DFT results

MACE-MPA-0 (machine-learned potential) gives the neutral V_Sb defect (site 5 of 6) in trigonal Al₂Ga₃InSb₆ [P3m1, no. 156] (pure-element reservoirs, 36-atom supercell) a formation energy of 3.00 eV.
MACE-MPA-0 (machine-learned potential) predicts that a neutral N vacancy (next to 1 Hf and 5 Zr) in HfZr4N5 [I4/m] (30-atom cell, from the pure elements) has a formation energy of 3.06 eV.